DFT results

transition-state theory on optB88-vdW//r2SCAN+rVV10 (no better than guessing on published processes) predicts that the initial uptake of WF6 with no inhibitor on bare TiN(100) versus amorphous Al2O3 with 7.2 OH per nm² (precursor at 10 Pa) (remark: r2SCAN+rVV10 missed its lab check on sticking probabilities; first steps on ideal surfaces, not a film's selectivity; one patch of a glass that a learned potential made; the limits are for a further step that takes 1 s or no time; the slab has a lower form; this approach missed its lab check on selectivity; uptake on Al2O3 may be too high; uptake on TiN(100) may be too high) has a lower limit of log10 of the uptake rate on TiN(100) over that on Al2O3 (550 °C) of 0.0 and a upper limit of log10 of the uptake rate on TiN(100) over that on Al2O3 (550 °C) of 1.3.